- ZnMg2S2Se(110) slab (space group Cmc21), 6.0 Å film: HISS ionization energy 7.30 eV
- corundum-type indium(III) oxide: HSE06 hybrid DFT lattice constant a 5.492 Å, lattice constant c 14.56 Å, density 7.270 g/cm³, mean distance to the nearest neighbour 2.125 Å, shortest distance between two atoms 2.125 Å; vs expt.: a = 5.49, c = 14.52 Å (corundum type), density 7.31 g/cm³ (rhombohedral)
- In2Sc4O (space group I4/mmm): SevenNet-0 (machine-learned potential) (remark: doubtful: it relaxed to a cell whose proportions differ from the given one's by over 8%) lowest optical phonon at the zone centre (negative if imaginary) -36.88 cm⁻¹
- Rb2TeO2F4 (space group I4/m): r2SCAN meta-GGA calculated widest gap near the Fermi level 4.101 eV, calculated gap between filled and empty levels 4.101 eV
- Al2AgPtTi2(11-20) slab (space group P-6m2), 6.6 Å film: HSE06 hybrid DFT calculated band gap 0.00 eV
- CeNiAs (space group P-6m2), Al substituting for As, 1 in 8: PBEsol+SOC density of states within about 0.4 eV of the Fermi level 2.363 states/eV per atom, net spin moment of the cell 3.093 μB, largest spin moment on one atom 0.364 μB, largest orbital moment on one atom, in size 0.225 μB
- Mg5ZnO6 (space group Pmmm): DD-RSH-CAM calculated widest gap near the Fermi level 7.199 eV, calculated gap between filled and empty levels 7.199 eV
- Ta2V2CN3 (space group P3m1): HSE06 hybrid DFT calculated band gap 0.00 eV
- Ta2NbMo5 (space group I4/mmm), (100) surface, 6.7 Å film: SevenNet-l3i5 (machine-learned potential) surface energy 2.32 J/m2
- Bi3SbTe2(010) slab (space group C2/c), 13.9 Å film: DFT (PBEsol) density of states within about 0.2 eV of the Fermi level 0.496 states/eV per atom
- ordered HgSe0.75Te0.25 (space group Pmn21), Se_Te⁰ center, 32-atom cell, from the pure elements: rMS-RPBEl (remark: doubtful: it includes the strain energy of another functional's geometry) formation energy 0.07 eV
- CoTi2(100) slab (space group I4/mcm), 11.6 Å film: r2SCAN+rVV10 density of states within about 0.2 eV of the Fermi level 1.202 states/eV per atom
- Rh12NbHf3 (space group Im-3m): PET-OMAD-S (machine-learned potential) transverse speed of sound in a polycrystal 2.988 km/s, elastic Debye temperature 405.7 K
- PbSnGeBr6 (space group P312): rev-vdW-DF2 shear modulus (Hill average) 7.45 GPa, Young's modulus (Hill average) 19.40 GPa, energy of mixing from Pb2GeBr6 and Sn2GeBr6 in the P-31m structure 0.161 meV/atom, Poisson's ratio (Hill average) 0.301, hole mass (harmonic mean over directions) 0.881 m_e
- InAuSb (space group F-43m), In_Au⁰ center, 48-atom cell: OFR2 density of states within about 0.4 eV of the Fermi level 0.519 states/eV per atom
- Zr5Sb3As (space group P63/mcm): mBEEF density of states within about 0.4 eV of the Fermi level 0.518 states/eV per atom
- Pd3Pt4(010) slab (space group Immm), 7.8 Å film: HISS density of states within about 0.2 eV of the Fermi level 0.933 states/eV per atom
- RhIr3Y2 (space group R-3m), Y_Rh⁰ center, 24-atom cell, from the pure elements: DFT (PBEsol) formation energy 1.99 eV
- NbCrSr2O6 (space group C2/m): WC (remark: not the ground state) largest spin moment on one atom 2.541 μB
- Cr2W3V3 (space group Immm): GAM density of states within about 0.2 eV of the Fermi level 0.685 states/eV per atom
- L12 Pt3Cr (space group Pm-3m), Ni_Pt center, 1 in 24: r2SCAN meta-GGA substitution energy 0.24 eV
- SrScAgSeTe2 (space group Cmcm): vdW-DF3-opt2 (remark: doubtful: it includes the strain energy of another functional's geometry) formation energy -1.22 eV/atom
- ZnAg8Au2(001) slab (space group C2/m), 12.3 Å film: r2SCAN meta-GGA work function 4.28 eV
- TiInAg3Se4 (space group P-43m): rMS-RPBEl calculated band gap 1.43 eV
- SnHf2GeO8 (space group P2/m), V_O⁰ center (next to 1 Ge and 2 Hf), 24-atom cell, from the pure elements: DFT (PBEsol) formation energy 4.95 eV
- haradaite (VSrSi2O7), P_O center (site 4 of 4), 1 in 28: vdW-DF2 (remark: doubtful: it includes the strain energy of another functional's geometry) substitution energy 6.37 eV
- Ge2SbTe4 (space group P-1), I_Te center (5-fold site), 1 in 20: r2SCAN meta-GGA density of states within about 0.4 eV of the Fermi level 0.317 states/eV per atom
- Cu2ScCaGe2 (space group P-3m1), Ga_Ge center, 25% Ga: MS2 density of states within about 0.4 eV of the Fermi level 0.370 states/eV per atom
- CoMn2Ge (space group P4/mmm), N_i⁰ center, 32-atom cell: DFT (PBEsol) largest shift of a host atom 0.065 Å
- VAl2Cl8 (space group C2/c), neutral Al vacancy, 44-atom cell: sX-LDA calculated gap between filled and empty levels 2.282 eV, net spin moment of the cell 9 μB, largest spin moment on one atom 2.741 μB
- Pd4SiP (space group I41/amd): optB88-vdW (remark: doubtful: it includes the strain energy of another functional's geometry) formation energy -0.40 eV/atom
- BaVAs2O8 (space group C2/m), (100) surface, 4.1 Å film: vdW-DF2 density of states within about 0.2 eV of the Fermi level 0.550 states/eV per atom, spin polarisation near the Fermi level 10.26 %, largest spin moment on one atom 0.035 μB